Calculated properties

Q: What does LDA give for WMo5N3 [P3m1] (+3% (0001) biaxial strain)?
A: The N(E) within ~0.2 eV of EF is 0.648 states/eV per atom.

Q: What does PBEsol give for SrEuAg2Cu2Ge4 [C222]?
A: The N(E) within ~0.2 eV of EF is 0.698 states/eV per atom, the spin polarization near the Fermi level is 58.14 % and the maximum local spin moment is 6.721 μ_B.